## epsilon-tantalum nitride (space group P-62m, no. 189), dilute solid solution of zinc
r2SCAN results
remark: it replaces Ta
solution energy E_sol at solute saturation: 1.70 eV
solute misfit volume: -0.9 Å³ per solute atom

## CsAu2F7 (space group C2/c), S on F's site, site 4e at 0 0.68 0.25
r2SCAN with HSE06 band edges results
FWHM at 300 K of the luminescence from hole capture by a centre of charge -1: 0.41 eV

## Fe2MnB4(112) (space group Immm, no. 71), top layer B, then FeB
r2SCAN results
site-projected magnetic moment of the outermost Fe atoms: 2.41 μB
site-projected magnetic moment of the outermost Mn atoms: 2.93 μB

## 1T-tin diselenide (space group P-3m1, no. 164), As(Se) center
r2SCAN+rVV10 with HSE06 band edges results
FWHM at 300 K of the luminescence from hole capture by a centre of charge -1: 0.26 eV

## Y2O4 (space group C2/m, no. 12), Cl(O) center, 4i Wyckoff site with reduced coordinates (0.41, 0, 0.56)
HSE06 results
ε(0/+) − E_v: 2.19 eV
E_c − ε(0/+): 3.55 eV
ε(-/0) − E_v: 2.60 eV
E_c − ε(-/0): 3.15 eV

## PbBiO5As(11-1) (space group C2/m, no. 12), top layer Pb, then O
r2SCAN results
outward displacement of the outermost Pb atoms relative to the slab centre: 0.18 Å

## gallium phosphide (GaP), V(Ga)-mediated Mg(Ga) diffusion, zinc-blende, -4 charge state
CCSD(T) embedded in RPA+ results
remark: The guest and the vacancy have formal charges of one sign, so they may repel, and be kept together only by the definition; In r2SCAN a form with the empty site further from the guest, or the host further rearranged, lies up to 0.3 eV below the lowest compact form; The r2SCAN search in 216 sites also met a path whose top is at only about 1.8 eV; The region's orbitals weren't clearly set apart from the rest in both structures, so the two regions may not be alike; this method missed its lab check
migration energy barrier for 3D percolation: 2.13 eV

## indium monosulfide (InS) (space group I4/mmm, no. 139), V(In) center
HSE06 results
ε(-/0) − E_v: 0.00 eV
E_c − ε(-/0): 0.62 eV

## argyrodite Ag7PS6, S(i) center, optimal growth conditions for forming the defect
r2SCAN with HSE06 band edges results
remark: further charges may be stable
defect formation energy at the valence band maximum (q = +1): 0.22 eV
defect formation energy at the valence band maximum (q = 0): 1.05 eV
defect formation energy at the valence band maximum (q = -2): 4.88 eV

## Y3Mg3PdGa2 (space group P-62m), (11-20) surface, ending in Mg over 2 Y
r2SCAN results
vacuum work function: 3.0 eV

## Ti2Pd2InBi (space group I-42d), (001) surface, ending in half a plane of Pd over Ti2InBi
r2SCAN results
outward displacement of the outermost Pd atoms relative to the slab centre: -0.27 Å

## ZrRhNaO4 (space group Imma, no. 74), F(O) center, 8i site at (0.21, 0.25, 0.0), under the growth conditions most favorable for the defect
r2SCAN with HSE06 band edges results
remark: further charges may be stable
defect formation energy at the valence band maximum (q = +1): -0.03 eV

## AlCa4N (space group Cmcm, no. 63)
r2SCAN+rVV10 results
exfoliation energy normalised by in-plane area: 60.6 meV Å⁻²
E_exfol/atom: 177 meV/atom
exfoliation energy relative to a lower-energy bulk stacking: 62.1 meV Å⁻²
monolayer density of states at the Fermi level: 0.52 per eV per atom
work function of the layer: 2.79 eV

## BaSrSiS4 (space group P21/m), (001) surface, ending in Ba over S, from the bulk band edges
HSE06 results
conduction band minimum below the vacuum level: 0.6 eV

## ZnCs3H5 (space group I4/mcm, no. 140), K(Cs) center, 8h site at (0.18, 0.68, 0), in equilibrium with the host's decomposition products
r2SCAN with HSE06 band edges results
formation energy (E_F = E_g/2): 0.19 eV

## monoclinic hafnium oxide, Mg(Hf)–F(O)
r2SCAN results
E_bind for (F(O)-Mg(Hf))⁻ from F(O)⁺ + Mg(Hf)²⁻ (energy released on pairing): 1.00 eV

## Ba2GeP2 (space group P21/c), P vacancy, site 4e at 0.24 0.6 0.66, in the growth that favours it most
r2SCAN+rVV10 with HSE06 band edges results
remark: further charges may be stable
defect formation energy at the valence band maximum (q = +1): 0.12 eV

## beta-gallium oxide (space group C2/m, no. 12), S(O)–Mg(Ga)
HSE06 results
remark: Mg_Ga–S_O(+5) has rearranged away from the named sites; Mg_Ga–S_O(+5) may not be converged; S_O(+4) may not be converged; the host may rearrange around S_O(+4)
E_bind for (Mg(Ga)-S(O))⁵⁺ from Mg(Ga)⁺ + S(O)⁴⁺ (energy released on pairing): 3.49 eV

## UBiSe4 (space group C2/m, no. 12)
r2SCAN+rVV10 results
calculated band gap E_g: 1.0 eV

## YCaLiBr6 (space group P-31c, no. 163), Br(i) center, optimal growth conditions for forming the defect
r2SCAN+rVV10 with HSE06 band edges results
defect formation energy at the valence band maximum (q = +1): 0.91 eV
defect formation energy at the valence band maximum (q = 0): 1.89 eV
defect formation energy at the valence band maximum (q = -1): 3.95 eV

## Sm9Ga4 (space group I4/m), (100) surface, ending in Sm over SmGa and, on the other side, ending in Sm over Sm and SmGa
r2SCAN results
average surface energy: 1.08 J m⁻²
isotropic part of the mean tensile surface stress: 1.0 N/m

## Mg2GeO4 (space group Fd-3m), Gd on Mg's site
HSE06 results
remark: further charges may be stable; 4f levels left out
ε(0/+) − E_v: 5.15 eV
E_c − ε(0/+): 0.07 eV

## ordered In0.25Ga0.75N(11-1) (space group Cm, no. 8), top layer Ga2N2, then InGaN2, from the bulk band edges
HSE06 results
ionization potential (IP): 6.4 eV

## Si2ON2 (space group Cmc21), Na on Si's site
HSE06 results
ZPL (e⁻ capture at q = -2): 3.56 eV
Franck–Condon shift for electron capture at charge -2: 1.57 eV
PL peak position for radiative electron capture by the -2 charge state: 2.00 eV
PL FWHM (300 K, electron capture, initial charge -2): 0.86 eV